DFT results

Crystal  Case  Method  Remark  Ruthenium 3d5/2 electron binding energy below the Fermi level after calibration against a single experimental peak [eV]  Ru 3d5/2 CLS relative to the substrate component [eV]
bare Ru(0001)  surface Ru atom (bonded to 9 Ru, and to N of the adsorbate; 0.1 Å above the adsorbate-free surface's top heavy atom) beside intact adsorbed MeNH2, coverage 0.99 per nm²  PBEsol ΔSCF on r2SCAN+rVV10 geometries  its lab check passed, but had no case like this  279.87  -0.12